Calculated properties

HfMgN2 [#141] was studied in r²SCAN, where its crystal density equals 8.61 g/cm3, its energy above the convex hull of competing phases equals -156 meV per atom and its cohesive energy (E_coh) equals 6.13 eV atom⁻¹.

Hf4Sc18Zn41 [#143] (compare: mixture) was studied in RPBE against the same mixture relaxed again, where its RPBE reaction energy for formation from the competing phases equals 24 meV per atom.

Within r²SCAN+rVV10, Bi4SeY5 [#87] is found to have a crystal density of 7.61 g/cm3, an energy above the convex hull of competing phases of 9 meV per atom, a cohesive energy (E_coh) of 4.77 eV atom⁻¹ and a total density of states (TDOS) at E_F of 0.23 per eV per atom.

Ba2IrPtSi2 [P21] was studied in r²SCAN, where its magnetic moment equals 0.00 Bohr magnetons per atom.

Within r²SCAN+rVV10, the (102) surface of Cs5RbPtTe2 [Pnma] (remark: may be polar) is found to have a surface energy γ of 0.31 J/m².

Within r²SCAN, for its lowest face, BaCu2O4 [#62] is found to have a surface energy of 0.35 J/m² and an ionization potential of the surface of 5.41 eV.

Within r²SCAN, GeMn3Sc2 [#40] is found to have a ΔH_f of -0.37 eV atom⁻¹.

Within r²SCAN, the (51-1) surface of eta2-CuAl [C2/m] is found to have a work function φ of 4.67 eV.